Simulation summary

Formula, Case, Theory, Remark, Energy change on moving the solute from a substitutional site in bulk Ru to the most stable segregation site [eV]
P at the hcp Ru (213̄1) twin grain boundary, solute coverage of one atom per 0.93 nm², DFT-PBEsol, the same calculation in r2SCAN missed its lab check, -2.02